Calculated properties

r2SCAN meta-GGA gives an In atom (bonded to 6 O; 3.98 Å from the defect) at an O vacancy holding one H (charge +1; as H on metal; the missing O was bonded to 1 In and 3 Zn; nearest metals In at 2.0 Å, Zn at 2.1 Å, Zn at 2.2 Å, Zn at 2.7 Å and Zn at 3.2 Å) in amorphous In-Ga-Zn oxide (In:Ga:Zn = 3:1:1) (remark: not checked against measurements; a learned potential made the glass; without the cell's charged background, about 0.2 eV higher per unit of positive charge; with the core hole its sign may differ) an In 1s BE shift (initial state only) vs. mean In BE of the defect-free film of -0.25 eV and an initial-state In 1s core-level shift (CLS) from the same atom's binding energy in the pristine structure of -0.01 eV. PBEsol on r2SCAN geometries gives a substitutional Hf impurity at the Si site in titanium disilicide (space group Fddd, orthorhombic) (chemical-potential range limited by precipitation of the pure elements or by vacancies forming spontaneously, without other compounds as competing phases) (remark: not checked against measurements) a solution energy of Hf under Ti-rich conditions, relative to bulk Hf of 0.57 eV and a solution energy of Hf under Si-rich conditions, relative to bulk Hf of 1.57 eV. r2SCAN with spin–orbit coupling predicts that WNiP (space group P-62m, hexagonal) (crystal structure from r2SCAN) has an average Fermi velocity of 2.50 ×10⁵ m/s. DFT-LDA gives polar Pca2₁ Hf0.5Zr0.5O2 containing Gd on 6.25% of cation sites together with compensating O-site vacancies on 1.56% of O sites ((111) film, εxx = εyy = -2%, single SQS cell (Hf15Zr15Gd2O63)) (remark: not checked against measurements) an a-axis length of 5.162 angstrom, a unit-cell parameter b of 4.984 angstrom and a lattice constant c of 5.026 angstrom. PBEsol on rescaled r2SCAN geometries (VASP) predicts that Cu substituting for Sc at the (111) antiphase boundary in scandium trialuminide (space group Pm-3m, cubic) (fault vector 1/2[1-10]) (remark: not checked against measurements; the reference site may not be converged; a lower structure may be missing) has a ΔE_seg (site adjacent to the fault plane, nearest position, negative = segregation favored) of -0.642 eV. optB88-vdW//r2SCAN+rVV10 gives the reaction SiMe3(NMe2) → C5H14NSi* + H* (by C-H scission; SiMe3(NMe2) = (dimethylamino)trimethylsilane) on bare WC(0001), ending in W (0.88 nm² surface unit cell) (remark: r2SCAN+rVV10 missed its lab check on barriers; a lower, reacted state exists) an activation barrier from the adsorbed state of 0.40 eV. rev-vdW-DF2 on r2SCAN+rVV10 geometries gives one Ar atom in Al2O3 glass (at the bottleneck found in one amorphous cell, encircled by 6 Al and 6 O atoms, centered 1.42 Å from the closest unperturbed network atom, Ar and Al making the closest contact at 2.45 Å) (remark: not checked against measurements; a learned potential made the glass; bonds of the glass change) a permeation barrier (highest point on the lowest-barrier path through the glass, relative to the free gas) of 4.63 eV. r2SCAN-D4//ωB97X-D3(BJ) gives gaseous Si(NCO)⁻ (triplet, anion of: (isocyanato)silicon) (remark: the singlet is spin-contaminated, so the true gap is probably about twice this) a singlet energy relative to the triplet (without ZPE) of 0.18 eV.